r2SCAN+rVV10 gives Ta₂O₅–SiO₂ glass (47.1 mol% Ta₂O₅, 52.9 mol% SiO₂) (remark: a learned potential made the glass; this method failed its lab check; its conductivities tend to be low) an Allen-Feldman thermal conductivity at 300 K of 0.601 W/m-K and a thermal diffusivity at 300 K of 0.312 mm²/s. r2SCAN+rVV10 gives B₆₁H₃₁N₈ glass (ρ = 1.175 g/cm³) (remark: a learned potential made the glass; this method failed its lab check; its conductivities tend to be low) an Allen-Feldman thermal conductivity at 300 K of 0.354 W/m-K and a thermal diffusivity at 300 K of 0.234 mm²/s.